Simulation summary

AgCsMgTe2 (I-4m2) (on the lattice of CsAgCdTe2) was studied in HSE06, where its calculated direct gap E_g,dir equals 2.458 eV.
Within r2SCAN, BaCd2Cs2Se4 (C2/m) (+2.4% uniaxial strain along [100]) is found to have a calculated direct gap E_g,dir of 1.908 eV.
Br2CaH4S2 (C2/m) was studied in HSE06, where its calculated direct gap E_g,dir equals 5.394 eV.
Within r2SCAN-L, BrCl3CsNbO (P1) (on the lattice of CsVOBrCl3) is found to have a calculated direct gap E_g,dir of 2.120 eV.
Within MVS, GeO4Sn (Cmmm) (-1.5% biaxial strain in the (001) plane) is found to have a calculated direct gap E_g,dir of 2.437 eV.
Within HSE06, thortveitite-type Sc2Ge2O7 (C2/m) (+1.5% biaxial strain in the (100) plane, other dimensions held) is found to have a calculated direct gap E_g,dir of 6.189 eV, a strain energy E_s of 5.820 meV atom⁻¹ and a mean in-plane stress σ_∥ (positive = tensile) of 4.873 GPa.
Zn2Ge2P3Bi (C2) was studied in r2SCAN+SOC, where its calculated direct gap E_g,dir equals 0.548 eV.
S2SnSr (Cm) (on the lattice of SrSnSe2) was studied in vdW-DF, where its calculated direct gap E_g,dir equals 1.189 eV.
Within r2SCAN+D3(BJ), BGaP2 (R3m) (+2% biaxial strain in the (0001) plane) is found to have a calculated direct gap E_g,dir of 1.344 eV.
Within DSH, Al2As2InP (I-4m2) (at 3 GPa) is found to have a calculated direct gap E_g,dir of 2.201 eV.
Within r2SCANh, hexagonal diamond silicon (P6_3/mmc) (+3% shear strain between [1-100] and [0001]) is found to have a calculated direct gap E_g,dir of 1.794 eV, a strain energy E_s of 3.106 meV atom⁻¹ and a tangential stress of 1.651 GPa. When unstrained Si (phase not stated) is measured, the smallest direct gap is 3.4 eV (4.2 K, at the Γ point).
Within HISS, CF2N2Sr2 (P-3m1) (+0.5% uniaxial strain along [1-100]) is found to have a calculated direct gap E_g,dir of 5.566 eV, a strain energy E_s of 0.097 meV atom⁻¹ and a uniaxial tensile stress (negative in compression) of 0.371 GPa.